Computed values

When I3Li (P42/m) is calculated with r2SCAN, the electron mass in the lightest direction is 0.35 mₑ, the electron mass in the heaviest direction is 7.65 mₑ, the density-of-states mass of the electrons is 4.65 mₑ, the electrons' distance to the next band at their edge is 0.61 eV, the electrons' least distance to the next band, among the states near their edge is 0.02 eV and the hole mass in the lightest direction is 1.16 mₑ.
When Hg2GeSe2S2 (P21) is calculated with r2SCAN, the electron mass in the lightest direction is 0.15 mₑ, the electron mass in the heaviest direction is 0.16 mₑ, the density-of-states mass of the electrons is 0.15 mₑ, the electrons' distance to the next band at their edge is 1.39 eV, the electrons' least distance to the next band, among the states near their edge is 1.27 eV and the hole mass in the lightest direction is 0.62 mₑ.
We ran r2SCAN on GaI5Pb (P4/n) and found that its electron mass in the lightest direction is 0.20 mₑ, its electron mass in the heaviest direction is 4.40 mₑ, its density-of-states mass of the electrons is 2.50 mₑ, its electrons' distance to the next band at their edge is 0.22 eV, its electrons' least distance to the next band, among the states near their edge is 0.00 eV and its hole mass in the lightest direction is 0.24 mₑ.
When W2Se3S (P-6m2) is calculated with r2SCAN, the electron mass in the lightest direction is 0.57 mₑ, the electron mass in the heaviest direction is 13.56 mₑ, the density-of-states mass of the electrons is 2.59 mₑ, the electrons' distance to the next band at their edge is 0.42 eV, the electrons' least distance to the next band, among the states near their edge is 0.33 eV and the hole mass in the lightest direction is 0.51 mₑ.
When HgO4Si2 (Imma) is calculated with PBE, the electron mass in the lightest direction is 0.49 mₑ, the electron mass in the heaviest direction is 1.16 mₑ, the density-of-states mass of the electrons is 1.99 mₑ, the electrons' distance to the next band at their edge is 1.34 eV, the electrons' least distance to the next band, among the states near their edge is 0.91 eV and the hole mass in the lightest direction is 0.83 mₑ.
When Tl5S2I (I4/mcm) is calculated with r2SCAN, the electron mass in the lightest direction is 0.15 mₑ, the electron mass in the heaviest direction is 0.34 mₑ, the density-of-states mass of the electrons is 0.27 mₑ, the electrons' distance to the next band at their edge is 0.18 eV, the electrons' least distance to the next band, among the states near their edge is 0.08 eV and the hole mass in the lightest direction is 0.44 mₑ.
We ran r2SCAN on γ-GaSe (R3m) and found that its electron mass in the lightest direction is 0.15 mₑ, its electron mass in the heaviest direction is 0.22 mₑ, its density-of-states mass of the electrons is 0.16 mₑ, its electrons' distance to the next band at their edge is 1.23 eV, its electrons' least distance to the next band, among the states near their edge is 1.17 eV and its hole mass in the lightest direction is 0.20 mₑ. Experimentally, GaSe (phase not stated) has an electron mass of 0.3 m_e (along c, direct-gap conduction band minimum) and a hole mass of 0.5 m_e (density-of-states, approximate value, p-type, Hall constant).
We ran r2SCAN on CaGeI4 (P21/m) and found that its electron mass in the lightest direction is 0.26 mₑ, its electron mass in the heaviest direction is 43.57 mₑ, its density-of-states mass of the electrons is 2.49 mₑ, its electrons' distance to the next band at their edge is 0.26 eV, its electrons' least distance to the next band, among the states near their edge is 0.13 eV and its hole mass in the lightest direction is 1.33 mₑ.
When K2Sn2O3 (R-3m) is calculated with r2SCAN, the electron mass in the lightest direction is 0.89 mₑ, the electron mass in the heaviest direction is 0.91 mₑ, the density-of-states mass of the electrons is 0.83 mₑ, the electrons' distance to the next band at their edge is 0.96 eV, the electrons' least distance to the next band, among the states near their edge is 0.68 eV and the hole mass in the lightest direction is 7.01 mₑ.
We ran a calculation of effective masses (r2SCAN on HSE06+D3's structure, without spin-orbit coupling) on InBr (Cmcm) and found that its electron mass in the lightest direction is 0.15 mₑ, its electron mass in the heaviest direction is 0.38 mₑ, its density-of-states mass of the electrons is 0.39 mₑ, its electrons' distance to the next band at their edge is 1.43 eV, its electrons' least distance to the next band, among the states near their edge is 1.25 eV and its mean hole mass is 0.28 mₑ.
We ran r2SCAN+rVV10 on LiBiI4 (P2/c) and found that its electron mass in the lightest direction is 0.27 mₑ, its electron mass in the heaviest direction is 4.98 mₑ, its density-of-states mass of the electrons is 1.78 mₑ, its electrons' distance to the next band at their edge is 0.06 eV, its electrons' least distance to the next band, among the states near their edge is 0.03 eV and its hole mass in the lightest direction is 0.87 mₑ.
We ran r2SCAN on monoclinic Ba2BiO6Ta and found that its electron mass in the lightest direction is 0.42 mₑ, its electron mass in the heaviest direction is 1.09 mₑ, its density-of-states mass of the electrons is 0.59 mₑ, its electrons' distance to the next band at their edge is 0.35 eV, its electrons' least distance to the next band, among the states near their edge is 0.28 eV and its hole mass in the lightest direction is 0.41 mₑ.
When platinous iodide (Pnma) is calculated with r2SCAN+rVV10, the electron mass in the lightest direction is 0.31 mₑ, the electron mass in the heaviest direction is 7.35 mₑ, the density-of-states mass of the electrons is 4.62 mₑ, the electrons' distance to the next band at their edge is 0.13 eV, the electrons' least distance to the next band, among the states near their edge is 0.00 eV and the hole mass in the lightest direction is 0.74 mₑ.
When N4WZn3 (P-43m) is calculated with a calculation of effective masses (r2SCAN on LDA's structure, without spin-orbit coupling), the electron mass in the lightest direction is 0.92 mₑ, the electron mass in the heaviest direction is 0.92 mₑ, the density-of-states mass of the electrons is 1.84 mₑ, the electrons' distance to the next band at their edge is 0.00 eV, the electrons' least distance to the next band, among the states near their edge is 0.00 eV and the mean hole mass is 1.14 mₑ.
We ran PBEsol on KMg2P3Zn2 (R-3m) and found that its electron mass in the lightest direction is 0.42 mₑ, its electron mass in the heaviest direction is 0.44 mₑ, its density-of-states mass of the electrons is 0.85 mₑ, its electrons' distance to the next band at their edge is 0.70 eV, its electrons' least distance to the next band, among the states near their edge is 0.65 eV and its hole mass in the lightest direction is 0.33 mₑ.
When indium(II) sulfide (Pnnm) is calculated with PBE, the electron mass in the lightest direction is 0.27 mₑ, the electron mass in the heaviest direction is 1.19 mₑ, the density-of-states mass of the electrons is 0.86 mₑ, the electrons' distance to the next band at their edge is 0.87 eV, the electrons' least distance to the next band, among the states near their edge is 0.44 eV and the hole mass in the lightest direction is 0.43 mₑ. Experimentally, it has an electron mass of 0.4 m_e (orthorhombic).
When BaCa2H6 (P-62m) is calculated with r2SCAN, the electron mass in the lightest direction is 0.72 mₑ, the electron mass in the heaviest direction is 1.86 mₑ, the density-of-states mass of the electrons is 2.88 mₑ, the electrons' distance to the next band at their edge is 1.04 eV, the electrons' least distance to the next band, among the states near their edge is 0.72 eV and the hole mass in the lightest direction is 0.91 mₑ.
We ran r2SCAN+rVV10 on BeLiSb (P63mc) and found that its electron mass in the lightest direction is 0.26 mₑ, its electron mass in the heaviest direction is 1.43 mₑ, its density-of-states mass of the electrons is 1.41 mₑ, its electrons' distance to the next band at their edge is 1.04 eV, its electrons' least distance to the next band, among the states near their edge is 0.65 eV and its distance from the electrons' edge to the other spin's is 0.00 eV.
When FeP4 (C2/c) is calculated with PBE, the electron mass in the lightest direction is 0.67 mₑ, the electron mass in the heaviest direction is 1.16 mₑ, the density-of-states mass of the electrons is 1.51 mₑ, the electrons' distance to the next band at their edge is 0.26 eV, the electrons' least distance to the next band, among the states near their edge is 0.02 eV and the hole mass in the lightest direction is 0.23 mₑ.